DFT results

| formula | symmetry | system | method | remark | result |
|---|---|---|---|---|---|
| diamond cubic Si | Fd-3m, no. 227 | sulfur–hydrogen complex (S_Si–H_i), charge 0, spin 1/2, about C3v symmetry, nucleus: H with 1 Si at 1.52 Å, part of the defect, 5.9 Å from the atom with the most spin | HSE | the cell is far too small for this state | ¹H isotropic hyperfine coupling constant 6.54 MHz; axial component b of the ¹H hyperfine tensor (with A∥ = a + 2b) 0.10 MHz; spin-up minus spin-down electron count in the atom's Voronoi cell 0.003 electrons; local s-channel spin population (PAW-sphere projection) 0.002 electrons |
| alpha-Al2O3 | R-3c, no. 167 | gallium–hydrogen complex (Ga_Al–H_i), charge 0, spin 1/2, about C3 symmetry, nucleus: H with 1 Ga at 1.86 Å, 1 Al at 1.96 Å and 6 O at 2.02 to 2.07 Å, part of the defect and with the most spin | PBEsol on HSE06 geometries | this charge is never the stable one | ¹H isotropic hyperfine coupling constant 1231 MHz; axial component b of the ¹H hyperfine tensor (with A∥ = a + 2b) 7.92 MHz; spin-up minus spin-down electron count in the atom's Voronoi cell 0.586 electrons |
| MgO | Fm-3m | Ga on Mg's site next to interstitial H, charge +1, spin 1/2, about C4v symmetry, nucleus: H with 1 O at 1.03 Å and 1 Ga at 1.70 Å, part of the defect and with the most spin | HSE | this charge is never the stable one | ¹H isotropic hyperfine coupling constant 53.8 MHz; axial component b of the ¹H hyperfine tensor (with A∥ = a + 2b) 43.3 MHz; spin-up minus spin-down electron count in the atom's Voronoi cell 0.263 electrons; local s-channel spin population (PAW-sphere projection) 0.017 electrons; integrated p spin density inside the atomic PAW sphere 0.035 electrons |
| ordered Hf0.5Zr0.5O2 | Pc, no. 7 | tungsten–hydrogen complex (W_Hf–H_i), polar orthorhombic phase, Hf and Zr in alternate (001) planes, charge -1, spin 1, about C1 symmetry, nucleus: H with 1 W at 1.70 Å and 1 Zr at 2.03 Å, part of the defect, 1.7 Å from the atom with the most spin | DD-PBE0 on HSE06 geometries | - | ¹H isotropic hyperfine coupling constant -33.6 MHz; axial component b of the ¹H hyperfine tensor (with A∥ = a + 2b) 9.97 MHz; spin-up minus spin-down electron count in the atom's Voronoi cell 0.075 electrons |